DFT results

Crystal; Space group; System; Theory; Result
FeRhNi2; P4/mmm; neutral rhodium antisite on the iron site, simulation box of 32 atoms; GGA-PBEsol; "density of states N(E) averaged over approximately EF ± 0.4 eV 1.110 states/eV per atom; spin polarization near the Fermi level -16.77 %; cell spin magnetic moment 35.89 μB; largest local magnetic moment (spin contribution) 2.950 μB"
Nb2B3; Cmcm; zirconium substituting for niobium (7-fold site), with 12.5% zirconium; optB88-vdW; density of states N(E) averaged over approximately EF ± 0.4 eV 0.289 states/eV per atom